DFT results

harmonic transition-state theory on rev-vdW-DF2 predicts that the breakup of surface-bound Mo(CO)6 into adsorbed Mo(CO)5 and CO fragments on the (110) face of molybdenum already carrying 4.6 NH per square nanometer (1.75 nm² of surface per periodic cell) (remark: this method missed its lab check on clean surfaces' barriers; no saddle, as the path falls straight to the products; may be too fast, as any rise to the separated fragments isn't counted) has a log10 of the rate constant of the forward reaction in s⁻¹ at 200 °C of 10.9, a log10 of the rate constant of the forward reaction in s⁻¹ at 300 °C of 11.4, a log10 of the rate constant of the forward reaction in s⁻¹ at 400 °C of 11.6 and a log10 γ (reaction probability per gas-phase collision with the surface, no blocking by the layer, 300 °C) of 0.0. r²SCAN+rVV10 predicts that a free-standing (211) film of 3 cation layers cut from antipolar orthorhombic (Pbca) Hf0.5Zr0.5O2 (indexed on a 10.0 × 5.2 × 5.1 Å cell, Hf and Zr in alternate planes, bare) (remark: not checked against measurements; the k-mesh can miss a band edge) has a mean electron affinity χ of the two faces, referenced to the bulk conduction band minimum of 3.00 eV. CCSD(T)//ωB97X-D3(BJ) predicts that the gas-phase dissociation InMe(NMe2) → In(NMe2) + CH3 (remark: not checked against measurements) has a bond dissociation energy at 0 K of 0.75 eV. r²SCAN + SOC + Boltzmann transport with a constant mean free path gives BaRh2B2 (I4/mmm, tetragonal) (at the r2SCAN equilibrium geometry) (remark: not checked against measurements) a [ρ(B) − ρ(0)]/ρ(0) (orbital, B ⊥ J, mean of three axes, Bλ = 100 T nm) of 2.3 %, a [ρ(B) − ρ(0)]/ρ(0) (orbital, B ⊥ J, mean of three axes, Bλ = 1000 T nm) of 67 %, an orbital Δρ∥/ρ0 averaged over three axes at Bℓ = 100 T·nm of 0.73 % and an orbital Δρ∥/ρ0 averaged over three axes at Bℓ = 1000 T·nm of 12 %.